Calculated properties

According to r2SCAN ΔSCF on r2SCAN+rVV10 geometries, an O atom (bonded to 2 H, and to Zr of the surface; donating an H bond to O) of intact adsorbed H2O on hydroxylated monoclinic ZrO2(-111), with 4.5 bridging OH per nm² (coverage 0.75 per nm²) (remark: not checked against measurements; a bond of the surface opens) has an O 1s binding energy shift relative to O bonded to 2 H in gas-phase H2O of -2.31 eV, an initial-state contribution to the O 1s core-level shift relative to O bonded to 2 H in gas-phase H2O of 0.31 eV and a final-state component ΔE_final of the O 1s shift from O bonded to 2 H in H2O gas of -2.62 eV.